Simulation summary

compound & space group & functional & result \\
\hline
LiCa3RuO6 & R-3c, no. 167 & DFT-r2SCAN & electric field gradient Vzz at Li -0.023 ×10²¹ V/m²; lithium electric field gradient (EFG) asymmetry parameter 0.00; Li quadrupolar coupling constant CQ (absolute value) 0.023 MHz; highest NQR transition frequency for Li 0.011 MHz; electric field gradient Vzz at Ca -1.60 ×10²¹ V/m²; calcium electric field gradient (EFG) asymmetry parameter 0.32 \\
NiMnTeO6 & P42nm & r2SCAN+U & depth of the other spin channel's band edge below the valence band maximum 0.15 eV; onset of opposite-spin states above the bottom of the conduction band 1.11 eV \\